DFT results

1. interstitial nitrogen in the Σ5 (310)[001] symmetrical tilt grain boundary of face-centred cubic Cu, 0 K tensile test normal to the grain boundary with no lateral cell relaxation, one N atom for every 0.20 nm² of boundary, 40-site bicrystal model measuring 3.6 Å in its narrowest direction with a boundary every 12 Å, original gauge length for strain taken as the clean bicrystal's length: r²SCAN distance between the Cu-N neighbours that the load stretches most (at 0% strain) 2.08 Å, r_void (largest void, to the closest nucleus) at 0% applied strain 2.1 Å